DFT results

| crystal | symmetry | system | theory | remark | result |
|---|---|---|---|---|---|
| LiNbO3-type LiTaO$_3$ | - | Ru substitutional on Li (Ru$_{\mathrm{Li}}$) | DD-RSH-CAM | - | zero phonon line (electron capture at charge +3) 3.44 eV; relaxation energy (electron capture at charge +3) 1.06 eV; mean phonon energy (electron capture at charge +3) 79 meV; lower bound on the Huang Rhys factor (electron capture at charge +3) 13.3; classical barrier to nonradiative capture (electron capture at charge +3) 1.34 eV; emission peak if radiative (electron capture at charge +3) 2.38 eV |
| cubic ordered In$_{0.75}$Al$_{0.25}$As | P-43m, #215 | Na substitutional on In (Na$_{\mathrm{In}}$), atomically ordered alloy | DD-RSH-CAM | may be too deep; a charge may not be stable | zero phonon line (electron capture at charge -1) 0.63 eV; relaxation energy (electron capture at charge -1) 0.24 eV; mean phonon energy (electron capture at charge -1) 19 meV; lower bound on the Huang Rhys factor (electron capture at charge -1) 12.3; classical barrier to nonradiative capture (electron capture at charge -1) 0.16 eV; emission peak if radiative (electron capture at charge -1) 0.39 eV |
| monoclinic ordered Sc$_{0.125}$Al$_{0.875}$N | Cm, #8 | interstitial As atom (As$_{\mathrm{i}}$), atomically ordered alloy | r2SCAN with HSE06 band edges | a lower state may be missing; an unsure finite-size correction | zero phonon line (electron capture at charge +3) 2.92 eV; relaxation energy (electron capture at charge +3) 1.57 eV; emission width at 300 K (electron capture at charge +3) 0.72 eV |
| β-Si$_3$N$_4$ | P6$_3$/m, #176 | interstitial Ag atom (Ag$_{\mathrm{i}}$) | HSE | a lower state may be missing; a charge may not be stable; this method missed its lab check on levels | zero phonon line (hole capture at charge 0) 4.49 eV; relaxation energy (hole capture at charge 0) 0.84 eV; mean phonon energy (hole capture at charge 0) 77 meV; lower bound on the Huang Rhys factor (hole capture at charge 0) 10.9; classical barrier to nonradiative capture (hole capture at charge 0) 3.99 eV; emission peak if radiative (hole capture at charge 0) 3.66 eV |
| Ge | - | interstitial Fe atom (Fe$_{\mathrm{i}}$) | DD-RSH-CAM | an unsure finite-size correction; a lower state may be missing; a charge may not be stable; this method missed its lab check on levels | zero phonon line (electron capture at charge +2) 0.45 eV; relaxation energy (electron capture at charge +2) 0.06 eV; mean phonon energy (electron capture at charge +2) 22 meV; lower bound on the Huang Rhys factor (electron capture at charge +2) 2.6; classical barrier to nonradiative capture (electron capture at charge +2) 0.64 eV; emission peak if radiative (electron capture at charge +2) 0.39 eV |
| cassiterite (SnO$_2$) | - | Cu substitutional on Sn (Cu$_{\mathrm{Sn}}$) | HSE | this method missed its lab check on levels | zero phonon line (electron capture at charge 0) 2.11 eV; relaxation energy (electron capture at charge 0) 1.00 eV; mean phonon energy (electron capture at charge 0) 47 meV; lower bound on the Huang Rhys factor (electron capture at charge 0) 21.2; classical barrier to nonradiative capture (electron capture at charge 0) 0.30 eV; emission peak if radiative (electron capture at charge 0) 1.10 eV |
| rutile MgF2 | P42/mnm | Li on Mg's site | DD-RSH-CAM | a lower state may be missing; this method missed its lab check on levels | zero phonon line (electron capture at charge 0) 9.72 eV; relaxation energy (electron capture at charge 0) 2.58 eV; mean phonon energy (electron capture at charge 0) 50 meV; lower bound on the Huang Rhys factor (electron capture at charge 0) 52.0; classical barrier to nonradiative capture (electron capture at charge 0) 4.94 eV; emission peak if radiative (electron capture at charge 0) 7.14 eV |
| HfZrO4 | Cmmm | Al on Hf's site | DD-RSH-CAM | this method missed its lab check on levels | zero phonon line (electron capture at charge 0) 4.82 eV; relaxation energy (electron capture at charge 0) 1.75 eV; mean phonon energy (electron capture at charge 0) 53 meV; lower bound on the Huang Rhys factor (electron capture at charge 0) 33.0; classical barrier to nonradiative capture (electron capture at charge 0) 1.34 eV; emission peak if radiative (electron capture at charge 0) 3.07 eV |